optB88-vdW//rev-vdW-DF2 run on atomic Si adsorbed on Ni-terminated δ-Ni2Si(100) (axes b < a < c) precovered with 15.3 Si per nm², A = 1.05 nm² (remark: the same calculation in rev-vdW-DF2 missed its lab check on clean surfaces; the surface itself rearranges) finished: weakening of adsorption relative to the clean surface (positive if weaker) = 0.78 eV
rev-vdW-DF2 run on CH3CH2O adsorbed on the Mo(110) surface precovered with 2.9 × 10^14 (CH3)3CN/cm², A = 1.75 nm² (remark: this method missed its lab check on clean surfaces; the clean surface's cell may differ in width) finished: weakening of adsorption relative to the clean surface (positive if weaker) = 0.45 eV
r2SCAN+rVV10//rev-vdW-DF2 run on CH2CH2I adsorbed on Ir(111) precovered with 1.9 (EtCp) per nm², 1.61 nm² cell (remark: the same calculation in rev-vdW-DF2 missed its lab check on clean surfaces; the clean surface's cell may differ in width) finished: weakening of adsorption relative to the clean surface (positive if weaker) = 0.34 eV
RPBE//rev-vdW-DF2 run on SiH3SiH2 adsorbed on Si-terminated NbSi2(10-12) precovered with 9.1 Cl per nm², A = 1.53 nm² (remark: the same calculation in rev-vdW-DF2 missed its lab check on clean surfaces; the surface itself rearranges; the layer rearranges into a higher form than its reference, and a lower one may exist; an adsorbed state may be short-lived; the layer has a lower arrangement that the search missed; the search may have missed a lower arrangement of the layer; may include a further rebuilding of the surface; the clean surface was searched harder than the layer) finished: weakening of adsorption relative to the clean surface (positive if weaker) = 1.54 eV
optB88-vdW//rev-vdW-DF2 run on HI on Si-terminated tetragonal WSi2(112) in the presence of preadsorbed iodine (6.4 × 10¹⁴ atoms/cm²), A = 1.24 nm² (remark: the same calculation in rev-vdW-DF2 missed its lab check on clean surfaces; the surface itself rearranges; an adsorbed state may be short-lived) finished: weakening of adsorption relative to the clean surface (positive if weaker) = 0.02 eV
RPBE//rev-vdW-DF2 run on Rh(EtCp)(CO)2 adsorbed on Rh(111) precovered with 7.6 CO per nm², A = 1.57 nm² (remark: the same calculation in rev-vdW-DF2 missed its lab check on clean surfaces; it may split as it lands) finished: weakening of adsorption relative to the clean surface (positive if weaker) = 1.21 eV
optB88-vdW//rev-vdW-DF2 run on atomic O on Si-terminated PtSi(011) (b < a < c setting) with 15.8 Si per nm² preadsorbed, A = 1.58 nm² (remark: the same calculation in rev-vdW-DF2 missed its lab check on clean surfaces; the surface itself rearranges; the search may have missed a lower arrangement of the layer) finished: weakening of adsorption relative to the clean surface (positive if weaker) = -0.57 eV
optB88-vdW//rev-vdW-DF2 run on ScCl3 on Al/Sc-terminated Al3Sc(111) with 5.2 preadsorbed C2H5 per nm², A = 1.16 nm² (remark: the same calculation in rev-vdW-DF2 missed its lab check on clean surfaces; it binds differently on the clean surface) finished: weakening of adsorption relative to the clean surface (positive if weaker) = 1.68 eV
RPBE//rev-vdW-DF2 run on SiH3SiHSiH3 on Si-terminated CoSi2(111) with a preadsorbed CO density of 3.6 × 10¹⁴ cm⁻², A = 1.12 nm² (remark: the same calculation in rev-vdW-DF2 missed its lab check on clean surfaces; an adsorbed state may be short-lived; a bond is so stretched that an adsorbate may be little more than its pieces) finished: weakening of adsorption relative to the clean surface (positive if weaker) = 0.90 eV
RPBE//rev-vdW-DF2 run on AlH(CH3)2 adsorbed on Al-terminated RuAl(100) precovered with 3.1 (Cp) per nm², 1.61 nm² cell (remark: the same calculation in rev-vdW-DF2 missed its lab check on clean surfaces; an adsorbed state may be short-lived; the clean surface's cell may differ in width; it binds differently on the clean surface) finished: weakening of adsorption relative to the clean surface (positive if weaker) = 1.17 eV
RPBE//rev-vdW-DF2 run on SiHI2 adsorbed on Si-terminated tetragonal MoSi2(112) precovered with 2.4 (CH3)3CN per nm², 1.65 nm² cell (remark: the same calculation in rev-vdW-DF2 missed its lab check on clean surfaces; an adsorbed state may be short-lived; the clean surface's cell may differ in width) finished: weakening of adsorption relative to the clean surface (positive if weaker) = 1.34 eV
optB88-vdW//rev-vdW-DF2 run on SiH3 adsorbed on Si-terminated MnP-type RhSi(011) (axes b < a < c) precovered with 15.2 Si per nm², 1.58 nm² cell (remark: the same calculation in rev-vdW-DF2 missed its lab check on clean surfaces; an adsorbed state may be short-lived) finished: weakening of adsorption relative to the clean surface (positive if weaker) = 0.30 eV
r2SCAN+rVV10//rev-vdW-DF2 run on SiH2I2 adsorbed on the Cl-precovered (6.9 nm⁻²), Ni/Si-terminated NiSi(111) surface, A = 1.16 nm² (remark: the same calculation in rev-vdW-DF2 missed its lab check on clean surfaces; it may split as it lands; an adsorbed state may be short-lived; it binds differently on the clean surface) finished: weakening of adsorption relative to the clean surface (positive if weaker) = 0.24 eV
r2SCAN+rVV10//rev-vdW-DF2 run on H2 adsorbed on the H-precovered (17.9 nm⁻²), Co/Si-terminated CoSi(100) surface, A = 1.17 nm² (remark: the same calculation in rev-vdW-DF2 missed its lab check on clean surfaces; the slab's lower magnetic state isn't used; it binds differently on the clean surface) finished: weakening of adsorption relative to the clean surface (positive if weaker) = 0.77 eV
optB88-vdW//rev-vdW-DF2 run on SiH3SiH2 on Si-terminated TaSi2(10-12) with a preadsorbed CH3 density of 7.9 × 10¹⁴ cm⁻², A = 1.53 nm² (remark: the same calculation in rev-vdW-DF2 missed its lab check on clean surfaces; the surface itself rearranges; the layer rearranges into a higher form than its reference, and a lower one may exist; an adsorbed state may be short-lived; the layer has a lower arrangement that the search missed; the clean surface was searched harder than the layer) finished: weakening of adsorption relative to the clean surface (positive if weaker) = 0.44 eV
rev-vdW-DF2 run on adsorbed COOH on Ru(10-15) bearing 0.6 preadsorbed 4-isopropyltoluene (p-cymene) molecules per nm², 1.69 nm² cell, cymene: p-cymene (remark: this method missed its lab check on clean surfaces; the search may have missed a lower arrangement of the layer; the clean surface's cell may differ in width) finished: weakening of adsorption relative to the clean surface (positive if weaker) = -0.05 eV
rev-vdW-DF2 run on AlH3(N(CH3)3) adsorbed on Al/Ni-terminated NiAl(110) precovered with 2.4 dmap per nm², 1.64 nm² cell, dmap: 1-dimethylamino-2-propoxide (remark: this method missed its lab check on clean surfaces; the layer has a lower arrangement that the search missed; the clean surface's cell may differ in width) finished: weakening of adsorption relative to the clean surface (positive if weaker) = 0.21 eV
r2SCAN+rVV10//rev-vdW-DF2 run on TaBr5 on Al-terminated Al3Ta(110) with a preadsorbed C2H5 density of 5.0 × 10¹⁴ cm⁻², A = 1.4 nm² (remark: the same calculation in rev-vdW-DF2 missed its lab check on clean surfaces; it binds differently on the clean surface) finished: weakening of adsorption relative to the clean surface (positive if weaker) = 2.07 eV
RPBE//rev-vdW-DF2 run on AlH(CH3)2 adsorbed on Al-terminated θ-CuAl2(001) precovered with 2.2 hfac per nm², 1.83 nm² cell, hfac: hexafluoroacetylacetonate (remark: the same calculation in rev-vdW-DF2 missed its lab check on clean surfaces; the layer rearranges into a lower form than its reference; the search may have missed a lower arrangement of the layer; the clean surface's cell may differ in width) finished: weakening of adsorption relative to the clean surface (positive if weaker) = 0.63 eV
rev-vdW-DF2 run on CH3 coadsorbed with a pre-existing C6H6 adlayer (1.7 per nm²) on Si-terminated C54-TiSi2(111), A = 1.82 nm² (remark: this method missed its lab check on clean surfaces; the clean surface's cell may differ in width) finished: weakening of adsorption relative to the clean surface (positive if weaker) = 0.02 eV